A neutral Ge-site vacancy (VGe) in rhombohedral SnGe<sub>3</sub>Si<sub>2</sub>N<sub>8</sub> [R3m, rhombohedral] (supercell of 28 atoms) was studied in LDA, where its total magnetic moment per cell equals 1.918 Bohr magnetons and its largest local spin magnetic moment μ<sub>spin</sub> equals 0.737 Bohr magnetons.

Within optB88-vdW, neutral Sb on the Te site (SbTe) (next to 3 Ga) in trigonal Ge<sub>2</sub>SbGaTe<sub>5</sub> [P3m1, trigonal] (supercell of 36 atoms) is found to have a density of electronic states g(E) within roughly 0.4 eV on either side of the Fermi level of 0.326 states/eV per atom.

The (11-20) surface of hcp Pt [P63/mmc] (6.9 Å film) was studied in PW91 (remark: doubtful: it includes the strain energy of another functional's geometry), where its surface energy equals 1.84 J/m2. When Pt (Fm-3m) is measured, the mean surface energy is 2.28 J/m² (polycrystal).

AlNi [P4/mmm] was studied in EAM (force field) (remark: doubtful: the cell and its end members may not have kept one structure), where its enthalpy of mixing ΔH<sub>mix</sub> with respect to pure Fm-3m nickel and Fm-3m aluminum equals -605.9 meV/atom.